Computed values

formula  symmetry  theory  mean electron mass [electron masses]
BiInSb2S6  #8  v2-sregTM  0.35